Within LDA, a (10-10) film of PtCuSn2 (about 11 Å thick, with Si for the outermost Sn) is found to have a density of states within about 0.2 eV of the Fermi level of 0.449 states/eV per atom.

Within LDA, triclinic Zn₆SSe₅ [P1] is found to have a calculated widest gap near the Fermi level of 1.220 eV and a calculated gap between filled and empty levels of 1.220 eV.